When the reaction O-B(OiPr)2* + H2O → O-B(OH)(OiPr)* + iPrOH (co-reactant's ligand exchange; following O-H* + B(OiPr)3 → O-B(OiPr)2* + iPrOH; the grafted B is bonded to one O of the surface) on (101) surface of α-cristobalite SiO2 with 4.9 Q³ silanols per nm² (cell area 1.63 nm²) is calculated with r²SCAN+rVV10 (remark: not checked against measurements), the reactant E_ad (negative for exothermic adsorption) is -0.67 eV, the ΔE from infinitely separated reactants to infinitely separated products is 0.54 eV, the reaction energy from separated reactants to separated products at the most favorable site found is 0.13 eV, the ΔE (separated reactants → adsorbed products, before desorption) is -0.42 eV and the ΔE_des (gaseous product) is 0.96 eV.